Simulation summary

ZrZnCoAl (F-43m, no. 216) | vdW-DF2 | average volume per atom: 16 Å3/atom
tetragonal CaCl<sub>2</sub> | DFT (LDA) | calculated bandgap energy: 5.1 eV; vs lab value: CaCl2 (Pnnm): band gap = 10.5 eV (single crystal, XPS and quantum yield)
GeSi<sub>3</sub>C<sub>3</sub>Sn (Pmm2, no. 25) | r²SCAN+rVV10 | lattice constant a: 3.041 Å | length of lattice vector b: 3.123 Å | unit-cell edge length c: 12.82 Å | D<sub>calc</sub>: 4.250 g/cm³ | ⟨d<sub>NN</sub>⟩: 1.981 Å
CsKNaSb (P-3m1), -4.5% uniaxial strain along [11-20] | DFT-HSE06 (remark: without LO-TO splitting) | highest optical phonon frequency at Γ: 167 cm-1